Q: What does DFT (PBEsol) give for a neutral W vacancy (site 2 of 2) in TaW2CrN4 (P1) (32-atom cell, from the pure elements)?
A: The energy of formation is -0.4 eV.

Task: estimate the r2SCAN meta-GGA result for FeTaO4 (C2/m).
Answer: average volume per atom 13 Å3/atom

Task: estimate the r²SCAN+rVV10 result for the BaCaPb(101) surface (P4/nmm) (17.8 Å thick).
Answer: EA 3.8 eV

Q: What does SG4 give for the SrCaCr2O8(100) surface (I-4m2) (11.1 Å thick)?
A: The EA is 4.6 eV.

Task: estimate the r²SCAN+rVV10 result for the rhombohedral In2O3(11-20) surface (8.3 Å thick).
Answer: EA 5.7 eV
In the lab, In2O3 (Ia-3) shows an electron affinity of 4.5 eV.

Task: estimate the r2SCAN meta-GGA result for Ti5Pt5Ge2Si3 (Imm2).
Answer: unit cell dimension a 4.169 Å, lattice constant b 20.85 Å and lattice parameter c 5.902 Å

Q: What does r2SCAN meta-GGA give for a neutral aluminum-on-platinum antisite in YPt2Al (R-3m) (calculated in a cell of 32 atoms) (remark: doubtful: the cell, or its vacuum, may be too small for this result)?
A: The average outward displacement of the defect's nearest neighbors is 0.068 Å and the largest displacement magnitude among host-lattice atoms is 1.245 Å.

Task: estimate the HSE06 hybrid DFT result for Mg2AlNb6C3 (Cm).
Answer: polycrystalline transverse sound velocity 3.973 km/s and ΘD (elastic) 529.2 K